Simulation summary

Crystal; Case; Functional; Remark; Transition-state interatomic distance of the H–Al bond made in the reaction [Å]; TS bond length of the C–H bond that is cleaved [Å]; Transition-state interatomic distance of the Al–C bond broken in the reaction, smaller of two values [Å]; R(Al-C) in the transition-state geometry, longer of the two bonds broken [Å]; Lower bound on the magnitude of the imaginary frequency at the transition state [cm^-1]
otherwise clean AlAs(110); "reaction C(CH3)3* → H* + CH2C(CH3)2(g) (β-hydride elimination; the group's β H atom goes to the Al atom that bore the alkyl) at two bonded surface atoms (Al-C(CH3)3 and bare As), 1.36 nm² cell"; r2SCAN+rVV10; the saddle covers only part of the step; 1.64; 2.22; 3.62; 3.91; 133